Computed values

Calculations on molybdenum (211) surface, bare before adsorption, with 6.2 × 10¹⁴ Br atoms/cm² adsorbed (simulation cell with a 0.97 nm² cross-section parallel to the surface) with r2SCAN+rVV10 (remark: r2SCAN+rVV10's magnetism here may be an artefact) yield a number of broken back bonds per cell of 0.
With r2SCAN+rVV10, we obtain for a rearranged form of bare C54-TiSi2(001), after adsorbing 15.3 Br per nm² (1.57 nm² cell) (remark: a lower structure may exist; a rebuilt layer, which a real surface needn't reach; r2SCAN+rVV10's magnetism here may be an artefact) a number of broken back bonds per cell of 52.
Calculations on Si–Co–Si-terminated CoSi2(111) dosed from the pristine state to 12.8 adsorbed S per nm² (simulation cell with a 1.10 nm² cross-section parallel to the surface) with r2SCAN+rVV10 (remark: a rebuilt layer, which a real surface needn't reach) yield a number of broken back bonds per cell of 12.
Calculations on 4H-SiC(0001), with one H on each top Si atom, after replacing 12.2 H per nm² by I (0.98 nm² cell) with r2SCAN+rVV10 (remark: a rebuilt layer, which a real surface needn't reach; on the hexagonally stacked one of this polytype's two terraces) yield a number of broken back bonds per cell of 6.
With r2SCAN+rVV10, we obtain for Si(111) slab with I surface coverage of 5.2 atoms per square nanometre, built from the bare (2×2) surface with adatoms and rest atoms (simulation cell with a 1.53 nm² cross-section parallel to the surface) (remark: a rebuilt layer, which a real surface needn't reach) a number of broken back bonds per cell of 7.